DFT results

RPBE predicts that the (01-11) surface of Pd2CdIn2 [P-3m1] (remark: on (01−11), S next to In, H to Pd) has a barrier to splitting gaseous H2S in RPBE of 0.36 eV and a transition-state energy for splitting H2S in RPBE of 0.358 eV.